A C atom (in C5H14OSbSeSi; bonded to 3 H and C) of the adsorbed product of the step O-Sb(OEt)2* + Se(SiMe3)2 → O-Sb(OEt)(Se(SiMe3))* + SiMe3(OEt) (earlier: Sb(OEt)3 binds at O-H and loses OEt as EtOH) on SiO<sub>2</sub>(101) (α-cristobalite, single SiOH: 4.9 nm⁻²) (coverage 0.61 × 10¹⁴ cm⁻²) was studied in r²SCAN ΔSCF on r²SCAN+rVV10 geometries (remark: not checked against measurements; the product may have lower forms), where its initial-state part of the C 1s shift (relative to C bonded to 3 H and C in gaseous Sb(OEt)3) equals 0.52 eV. A C atom (in C5HF6O2; bonded to 3 F and C; C-F 1.32 to 1.39 Å, C-C 1.55 Å) of reacted hexafluoroacetylacetone (enol) (split into C5HF6O2 (on Hf) and H (on O)) on surface-fluorinated monoclinic HfO<sub>2</sub>(001) bearing 7.6 bridging fluorine atoms per square nanometer (coverage 0.95 × 10¹⁴ cm⁻²) was studied in r²SCAN ΔSCF on r²SCAN+rVV10 geometries (remark: not checked against measurements; one of several forms of this termination; the surface is metastable, as it has a lower form; other products may be lower), where its initial-state part of the C 1s shift (relative to C bonded to 3 F and C in gaseous Hhfac, 1.34, 1.34, 1.34 and 1.52 Å from its heavy neighbours) equals 0.60 eV.